| Crystal | Space group | Case | Method | Remark | Result |
|---|---|---|---|---|---|
| Y$_{3}$AgIn$_{5}$ | P31m | neutral vacant In site (12-fold site), cell size N$_{atoms}$ = 27 | HSEsol | - | density of states within about 0.4 eV of the Fermi level 0.351 states/eV per atom |
| Ca$_{3}$Au$_{2}$Ga$_{7}$ | C2/m | Y substituting for Ca (16-fold site), sublattice concentration 1/9 | HSE12 | - | density of states within about 0.4 eV of the Fermi level 0.271 states/eV per atom |
| A15 Mo$_{3}$Pt | - | Zn substituting for Mo, sublattice concentration 1/24 | r2SCAN+SOC | - | density of states within about 0.4 eV of the Fermi level 0.916 states/eV per atom |
| TaNbWAl$_{9}$ | Fmm2 | neutral Ta-on-Al antisite defect (next to 8 Al, 1 Nb, 1 Ta and 2 W), cell size N$_{atoms}$ = 36 | DFT (PBEsol) | - | density of states within about 0.4 eV of the Fermi level 0.294 states/eV per atom |
| MnIr$_{4}$ | I4/m | - | DFT-LDA | not the ground state | density of states within about 0.4 eV of the Fermi level 1.069 states/eV per atom; spin polarisation near the Fermi level 12.24 %; largest spin moment on one atom 2.205 μB |
| LaAu$_{2}$ZnGa | I$\bar{4}$m2 | Ag substituting for Au, sublattice concentration 1/10 | DFT (PBEsol) | - | density of states within about 0.4 eV of the Fermi level 0.596 states/eV per atom |
| D019 MoCo$_{3}$ | - | Nb substituting for Co, sublattice concentration 1/18 | HSE06 hybrid DFT | - | density of states within about 0.4 eV of the Fermi level 0.543 states/eV per atom; spin polarisation near the Fermi level 11.46 %; net spin moment of the cell 29.24 μB; largest spin moment on one atom 1.974 μB |
| Ba$_{2}$Ag$_{4}$Ga$_{3}$Al | C222 | - | HSE06 hybrid DFT | doubtful: the cells may differ in a second way, such as a distortion that only some of them made, so their differences needn't come from the stated change | density of states within about 0.4 eV of the Fermi level 0.512 states/eV per atom |
| Ba$_{3}$TaSn$_{2}$O$_{9}$ | P4/mmm | neutral vacant Ba site (site 1 of 2), cell size N$_{atoms}$ = 30 | r2SCAN+D3(BJ) | - | density of states within about 0.4 eV of the Fermi level 0.000 states/eV per atom |
| ScAuGa | P$\bar{6}$m2 | - | r2SCAN meta-GGA | - | density of states within about 0.4 eV of the Fermi level 0.447 states/eV per atom |
| cubic Ti$_{2}$C | - | B substituting for C, 25% B substitution | DFT (PBEsol) | - | density of states within about 0.4 eV of the Fermi level 0.612 states/eV per atom |
| NbAu2 | P6/mmm | Ag substituting for Nb, 1 in 9 | r2SCAN+SOC | - | density of states within about 0.4 eV of the Fermi level 0.386 states/eV per atom |
| Mg$_{14}$GaSn | P4/mmm | neutral vacant Mg site (site 5 of 5), cell size N$_{atoms}$ = 32 | HSE06 hybrid DFT | - | density of states within about 0.4 eV of the Fermi level 0.353 states/eV per atom |
| Ti2MoPd | P4/mmm | W substituting for Mo, 1 in 8 | optB86b-vdW | - | density of states within about 0.4 eV of the Fermi level 0.770 states/eV per atom |
| La$_{2}$PdZn$_{4}$Ga$_{3}$ | P$\bar{4}$m2 | - | BEEF-vdW | - | density of states within about 0.4 eV of the Fermi level 0.461 states/eV per atom |
| Ca$_{2}$Rh$_{3}$As | R$\bar{3}$m | - | r2SCAN+D3(BJ)-ATM | - | density of states within about 0.4 eV of the Fermi level 0.495 states/eV per atom |